HfVMoSi6 (P2) by WC (remark: doubtful: it includes the strain energy of another functional's geometry) → formation energy -0.5 eV per atom
magnesium metastannate (R32) by PBEsol → formation energy -2.2 eV per atom
ordered Hf0.5Zr0.5NbO4 (I-4) by SevenNet-0 (machine-learned potential) → formation energy -2.9 eV per atom
AgCuN (P6_3/mmc) by PET-OMat-S (machine-learned potential) → formation energy 0.7 eV per atom
TiVO4 (I4_1md) by PBEsol → formation energy -2.8 eV per atom
Na3SI (Pm-3m), relaxed from Pm-3m by r²SCAN+D3(BJ) → formation energy -1.4 eV per atom
MnNiP2 (P-3m1) by PBE → formation energy -0.5 eV per atom
Sn3Se4Te2 (P-3m1) by LAK (remark: doubtful: it includes the strain energy of another functional's geometry) → formation energy -0.2 eV per atom
BaLu2Hf (P-6m2) by PBE (remark: doubtful: it includes the strain energy of another functional's geometry) → formation energy 0.3 eV per atom
PtNi3Si4 (Pm) by PET-OMat-S (machine-learned potential) → formation energy -0.5 eV per atom
CoP4 (Immm) by PET-OMat-S (machine-learned potential) (remark: doubtful: it includes the strain energy of another functional's geometry) → formation energy 0.1 eV per atom
Sn2SiC2 (R3m) by PBEsol → formation energy 1.0 eV per atom